[LAK on r²SCAN geometries] amorphous mixed oxide of indium, gallium and zinc in the atomic proportions 1:3:2, Ga atom (bonded to 4 O; 2.78 Å from the defect) at interstitial H (charge +1; as a hydroxyl; nearest metals Zn at 2.3 Å, In at 2.6 Å, Ga at 2.8 Å, Zn at 2.9 Å and Ga at 2.9 Å) (remark: such values missed their lab check; a learned potential made the glass; includes a lasting rearrangement of the glass): ⁷¹Ga quadrupole coupling constant (C_Q) = 12.8 MHz
[LAK on r²SCAN geometries] amorphous Ga-Zn-O with Ga:Zn = 1:1, O atom (bonded to 2 Ga and 1 Zn; 2.94 Å from the defect) at an O vacancy (charge 0; the missing O was bonded to 1 Ga and 3 Zn; nearest metals Zn at 1.6 Å, Ga at 1.6 Å, Zn at 1.8 Å, Ga at 3.0 Å and Zn at 3.0 Å) (remark: such values missed their lab check; a learned potential made the glass): oxygen-17 quadrupolar coupling C_Q = 5.23 MHz